DFT results

HSE run on Ta3W2Mo2 (P-1), (100) surface, 8.1 Å film finished: theoretical Eg = 0.0 eV
r²SCAN run on tetragonal Mo2CaSrO8 (#119), neutral interstitial Sr, supercell of 36 atoms (remark: doubtful) finished: largest atomic spin magnetic moment = 0.474 μ_B
PBEsol+D3(BJ) run on tetragonal NaRbO (#129), neutral Rb vacancy, supercell of 24 atoms finished: total magnetic moment per cell = 1 μ_B, largest atomic spin magnetic moment = 0.162 μ_B
DFT-LDA run on monoclinic CdMg2O3 (#9), neutral Mg vacancy (site 2 of 2), supercell size: 36 atoms, reference: pure elements (remark: doubtful: it includes the strain energy of another functional's geometry) finished: formation enthalpy = 9.3 eV
optB88-vdW run on Bi2Te3-type In2Te3, isolated sheet, 3-layer stack (remark: doubtful) finished: N(E) within ~0.2 eV of EF = 0.375 states/eV per atom
GGA-PBEsol run on triclinic Ir4Mo11Ta (#1), pair arrangement: intermediate finished: N(E) within ~0.4 eV of EF = 1.023 states/eV per atom, defect–defect interaction energy (negative if attractive) = -0.011 eV
r²SCAN run on In5Al2N3As4 (R3m) finished: N(E) within ~0.4 eV of EF = 0.075 states/eV per atom
optPBE-vdW run on orthorhombic ZrFe2SrO6 (#31), (110) slab, 8.8 Å thick layer (remark: not the ground state; doubtful: it includes the strain energy of another functional's geometry) finished: specific surface energy = 1.5 J/m^2